Simulation summary

Cu₃ZnV₄O₁₄ [P1] | the spin-polarised Bethe-Salpeter equation (on G0W0's levels from HSE06) | Edd (lowest exciton, BSE): 1.32 eV
Na₄FeO₃ [Cc] | the spin-polarised Bethe-Salpeter equation (on G0W0's levels from HSE06) | Edd (lowest exciton, BSE): 1.01 eV
Ni₂GeO₄ (nickel germanate) [Fd3̄m] | the spin-polarised Bethe-Salpeter equation (on G0W0's levels from HSE06) | Edd (lowest exciton, BSE): 0.94 eV
NiV₂O₆ (nickel metavanadate) [C2/c] | the spin-polarised Bethe-Salpeter equation (on G0W0's levels from HSE06) | Edd (lowest exciton, BSE): 0.76 eV